one Re atom on free-standing monolayer 1H-WSe2 with two neighbouring empty Se columns; rev-vdW-DF2 on r2SCAN+rVV10 geometries (remark: the same calculation in r2SCAN+rVV10 missed its lab check; at its deepest site the atom has taken the place of one W, which it pushed off); binding energy (at its deepest site, against the free atom, positive if bound) 5.93 eV; energy relative to an adatom on the pristine sheet (at its deepest site) -4.98 eV